DFT results

We ran a calculation of the electrons' pair interaction (RPA screening on LDA's bands) on Y2Ir2Ge (C2/c) and found that its screened Coulomb repulsion μ is 0.30.